## Br6GeNa2Zn (R3)
r2SCAN + spin-orbit coupling results
valence-band spin splitting Δ_v: 3 meV
conduction-band spin splitting: 0.00 meV

## O6PuRhSr2 (P2_1/c)
r2SCAN results
nearest-neighbour Rh–O distance: 2.04 Å
nearest-neighbour Pu–O distance: 2.12 Å
nearest-neighbour Sr–O distance: 2.52 Å

## Mn6O7F5 (C2)
r2SCAN+U results
energy above the ground-state hull: 45 meV atom⁻¹
ρ: 4.61 g/cm^3

## AsLa4S2Sn (P2/m)
r2SCAN+rVV10 results
V/N: 29 Å^3/atom

## InMg6Pt (R-3m)
r2SCAN results
plasma frequency: 5.67 eV
Fermi-surface rms average of v_F: 9.07 ×10⁵ m/s
ρ_0 × λ: 14.6 ×10⁻¹⁶ Ω m²
minimum plasma frequency: 5.14 eV
highest plasma frequency ω_p in any direction: 5.92 eV
resistivity–mean free path product along the best axis: 13.3 ×10⁻¹⁶ Ω m²

## Mg4Sn5 (I4/mmm)
r2SCAN results
density of electronic states at ε_F: 0.45 per eV per atom

## B4Ca2PtRh4 (Fmmm)
r2SCAN results
⟨q_Bader⟩(Ca): 1.43 e
⟨q_Bader⟩(Rh): -0.45 e
⟨q_Bader⟩(Pt): -0.90 e
⟨q_Bader⟩(B): -0.04 e

## B2Co4Nb (Cmmm)
r2SCAN results
magnetization: 0.95 T
spin polarisation at the Fermi level: -27 %